Computed values

Task: estimate the r²SCAN result for a-In-Ga-Zn-O (In:Ga:Zn = 1:2:1) containing an H_i defect (E_F at the CBM, referenced to ½H2) (remark: a learned potential made the glass; the activation energy is too high, to judge by measurements).
Answer: SD over samples of E_f,min + E_m,LR, q = +1 0.14 eV

Q: What does PBEsol on r²SCAN geometries give for diffusion of interstitial Li in NV [No. 187] (remark: not checked against measurements; a structure wasn't relaxed in its final electronic state)?
A: The E_m along [001] is 3.76 eV, the upper bound on the 3D migration barrier is 4.68 eV and the highest saddle-point energy along the Li diffusion path relative to bulk Li is 7.09 eV.

Q: What does RPBE//rev-vdW-DF2 give for the reaction Ti(CH3CH(CH3)O)4* → Ti(CH3CH(CH3)O)3(CH3C(CH3)O)* + H* on Si-terminated C54-TiSi2(111) precovered with 2.8 CH3CH(CH3)O per nm² (surface cell area 1.82 nm²) (remark: the surface itself rearranges; the search may have missed a lower arrangement of the layer; it binds differently on the clean surface)?
A: The transition-state destabilisation relative to the clean surface, both energies referenced to the gas (positive = less stable) is 0.84 eV.

Q: What does HSE06 give for diffusion of interstitial F in zinc-blende SeZn [No. 216] (path: the lowest for long-range travel, charge -1) (remark: not checked against measurements)?
A: The minimum eigenvalue of ΔP_ij = P_ij(saddle) − ⟨P_ij(ground state)⟩, averaged over orientations, P being the elastic dipole tensor (positive for expansion) is -3.8 eV, the second-largest eigenvalue of the migration dipole tensor P_sad − ⟨P_gs⟩, ground state averaged over its orientations, positive sign for dilation is -2.4 eV and the highest principal value of the activation elastic dipole tensor (saddle point minus orientation-averaged ground state, positive for expansion) is 4.8 eV.

Q: What does r²SCAN on r²SCAN+rVV10 geometries give for a C atom (bonded to O and Mo, and to O of the surface) of intact adsorbed Mo(CO)6 on bare hexagonal La2O3(0001) surface (coverage = 0.83/nm2) (remark: a bond of the surface opens; a little less sure, as it converged slowly)?
A: The net Bader charge of the core-ionized carbon atom, core-hole charge included is 0.37 e and the number of electrons gained by the adsorbate on core-hole formation from Bader analysis, which overestimates the charge transfer is 0.83.

Task: estimate the rev-vdW-DF2 result for the reaction RuH2(PF3)2* → RuH2(PF3)* + PF3* on Al/Ru-terminated RuAl(110).
Answer: Ru-F separation at the saddle point for the dissociating bond 2.99 angstrom, magnitude of the imaginary frequency at the transition state in the rigid-slab approximation 13 cm-1, Q_ads^TS (Bader, net) -0.82 e and ZPE correction to the forward barrier -0.02 eV

Task: estimate the ωB97X-D3(BJ) result for the reaction of SiFI3 with HI to form SiI4 and HF in the gas phase.
Answer: molar activation entropy from infinitely separated reactants along the singlet reaction path at 1 bar and 298 K -141.3 J/(mol K) and ZPE contribution to ΔH‡ relative to the separated reactants on the singlet surface 4.0 kJ mol⁻¹

Task: estimate the r²SCAN ΔSCF on r²SCAN+rVV10 geometries result for a C atom (in C5H4F3O2, which has no bond to the surface; bonded to H and 2 C) of reacted trifluoroacetylacetone (enol) (split into C5H4F3O2 (with no bond to the surface) and H (on N)) on β-Si3N4(0001) (6.0 NH2/nm², 6.0 NH/nm²) (coverage = 0.67/nm2) (remark: its lab check passed, but had no case like this; other products may be lower).
Answer: BE(C 1s) relative to E_vac of the surface prior to adsorption (single-line experimental calibration) 288.08 eV

Q: What does G0W0@ωB97X-D3(BJ)//ωB97X-D3(BJ) give for gaseous SiCl3(SH) (name: trichloro(sulfanyl)silane)?
A: The ionization energy of occupied level 7, counted from the highest, degenerate levels grouped is 15.6 eV and the ionization energy of occupied level 8, counted from the highest, degenerate levels grouped is 17.9 eV.

Task: estimate the r²SCAN on r²SCAN+rVV10 geometries result for the adsorbed product of the step SiCl3* → SiCl2* + Cl* (earlier: Si2Cl6 dissociates at its bond to SiCl3; SiCl3 = trichlorosilyl) on bare monoclinic HfO2(-111) (coverage 0.76 per nm²) (remark: the product may have lower forms).
Answer: adsorbate-induced vacuum level shift relative to the adsorbate-free surface 0.58 eV

Q: What does r²SCAN+rVV10 on r²SCAN geometries give for an extra W atom in amorphous Ga2O3 (Fermi level at mid-gap) (remark: not checked against measurements; a learned potential made the glass; a higher charge may be more stable; charge or spin leaves the guest in some cells)?
A: The charge state with the lowest formation energy is 5 e.

Task: estimate the r²SCAN result for Co replacing Cu at the coincidence-site interface joining the Al-terminated (001) face of θ-CuAl2 to the (001) face of TiN (1 solute per 0.72 nm², 1:4 surface unit cell match, twist angle 0°, TiN strain 0.3% and 0.3%) (remark: not checked against measurements; an idealized interface, with no sites tried inside the TiN).
Answer: substitutional-solute segregation energy to the CuAl2 fracture surface from bulk CuAl2 (negative for favorable segregation) -0.16 eV

Task: estimate the r²SCAN result for Mg on Si's site in 3C-SiC [F-43m] (net spin 2 μB at charge 0 and 1 μB at charge -1) (remark: such barriers missed their lab check, and real ones can be far lower).
Answer: Marcus hole-capture barrier, q = -1 0.15 eV

Task: estimate the r²SCAN+rVV10 result for the reaction Zn(C2H5)2(g) + NH2* → NH(ZnC2H5)* + C2H6(g) (exchange with a surface group; the two bonds swap partners) at a surface Al atom on otherwise clean AlN(10-10) (a neighbouring N bears H, 1.23 nm² cell) (remark: the saddle covers only a later part of the step).
Answer: saddle-point distance R(Zn···N) of the bond formed in the reaction 1.92 angstrom, saddle-point distance R(C···H) of the bond formed in the reaction 1.34 angstrom, saddle-point distance R(Zn···C) of the bond broken in the reaction 3.68 angstrom, saddle-point distance R(N···H) of the bond broken in the reaction 1.47 angstrom and lower limit of the transition-state imaginary vibrational frequency 1134 cm-1

Q: What does r²SCAN give for Y diffusion by exchange with a vacancy in CMo2 [No. 60] (substituting for Mo, with an Mo vacancy partner, cell setting a < c < b) (remark: this method missed its lab check)?
A: The Q at fixed vacancy concentration is 2.33 eV.

Q: What does HSE06 on r²SCAN+rVV10 geometries give for 1L-PbTe in the SnS-type phase (optimized from a polar starting geometry) (remark: not checked against measurements; it has no polar well)?
A: The valence band edge E_v relative to the upper vacuum level (at fractional position 0.83 along the line from Γ to Y) is -4.785 eV and the conduction band minimum at 0.89 of the way along Γ–Y relative to the top vacuum level is -3.107 eV.

Q: What does r²SCAN+rVV10 give for the 180° domain wall on (110) in polar orthorhombic (Pca21) ZrO2 (a twin that exchanges a and b, by the operation (b,a,-c)) (remark: not checked against measurements)?
A: The computed bandgap (of a single domain, on the supercell's k-mesh) is 4.43 eV, the computed bandgap (with the walls, on the supercell's k-mesh) is 4.25 eV, the valence band maximum relative to that of a single domain is 0.13 eV and the conduction band edge relative to a single domain's is -0.05 eV.

Task: estimate the ωB97M-V//ωB97X-D3(BJ) result for the reaction of MoHCl3 with H2 to form MoH2Cl2 and HCl in the gas phase (remark: this method missed its lab check on transition metals' reaction enthalpies).
Answer: ΔH of reaction at 298 K 124.3 kJ mol⁻¹, Gibbs free energy of the products relative to the reactants at 100 °C and 1 bar 112.6 kJ mol⁻¹, Gibbs free energy of the products relative to the reactants at 200 °C and 1 bar 109.3 kJ mol⁻¹, Gibbs free energy of the products relative to the reactants at 300 °C and 1 bar 106.1 kJ mol⁻¹ and Gibbs free energy of the products relative to the reactants at 400 °C and 1 bar 103.0 kJ mol⁻¹

Q: What does HSE06 ΔSCF on r²SCAN+rVV10 geometries give for an N atom (in C8H24HfN4; bonded to 2 C and Hf; one of 3 alike) of reacted Hf(NMe2)4 (turned into C8H24ClHfN4 (with Cl from the slab, on Ge)) on Ge(100)-(2×1), with one Cl on each dimer atom (coverage 0.78 per nm²) (remark: not checked against measurements; other products may be lower)?
A: The N 1s core-level shift with respect to N bound to 2 C and Hf in gas-phase Hf(NMe2)4 is -0.25 eV.

Task: estimate the r²SCAN result for heavily Tl-doped In2O3 (Ia-3) with 1.56% substitution on the In sublattice (4.8×10²⁰ cm⁻³) (neutral impurity under periodic boundary conditions, site surrounded by 6 O, site-symmetry group 2, cell held at the undoped r2SCAN lattice, without spin-orbit coupling) (remark: not checked against measurements; another form is close in energy, and other methods may prefer it).
Answer: free carriers per dopant in the host bands 0.00

Task: estimate the RPBE//r²SCAN+rVV10 result for the removal of one surface atom as H2O(g) on α-quartz SiO2(10-10) with 7.6 vicinal silanols per nm², after adsorbing 6.1 HCl per nm² (1.31 nm² surface cell) (remark: not checked against measurements; an upper bound).
Answer: E_rem, lowest value among the sites found, any ligands sourced from the surface 0.46 eV

Task: estimate the PBEsol ΔSCF on HSE06 geometries result for an O atom (bonded to 2 Zr at 2.04 to 2.12 Å and 1 Hf at 2.21 Å; 3.5 Å from the defect's centre; 1.3 Å into the amorphous Hf0.5Zr0.5O2 from the interface) at an O vacancy (charge +2; 2.7 Å into the amorphous Hf0.5Zr0.5O2 from the interface) in a stack of all-amorphous Hf0.5Zr0.5O2-on-SiO2 stack (remark: atoms' shifts narrowly missed their lab check; one small model of the interface; includes a wider rearrangement of the stack; atoms move off their sites).
Answer: O 1s core-level shift with respect to the mean binding energy in the interior of a-Hf0.5Zr0.5O2 without the defect 0.73 eV, O 1s initial-state shift with respect to the average binding energy in the interior of the amorphous Hf0.5Zr0.5O2 without the defect 0.67 eV and core-hole relaxation contribution to the O 1s chemical shift vs. the defect-free a-Hf0.5Zr0.5O2 interior average 0.06 eV

Q: What does PBEsol ΔSCF on r²SCAN+rVV10 geometries give for a surface O atom (bonded to 3 Zn; 2.7 Å below the adsorbate-free surface's top heavy atom) beside intact adsorbed EtSH on fluorinated wurtzite ZnO(10-10) slab, 11.9 F per nm² (coverage = 0.75/nm2) (remark: its lab check passed, but had no case like this; the surface is metastable, as it has a lower form; a bond of the surface opens)?
A: The BE(O 1s) relative to E_vac of the surface prior to adsorption (single-line experimental calibration) is 536.60 eV and the ΔE_B(O 1s) relative to the substrate line is -0.59 eV.

Task: estimate the CCSD(T)//ωB97X-D3(BJ) result for the gas-phase ion-pair formation e⁻ + TiCl2(NEtMe) → TiCl(NEtMe)⁺ + Cl⁻ + e⁻ (remark: not checked against measurements).
Answer: thermochemical onset at 0 K 7.71 eV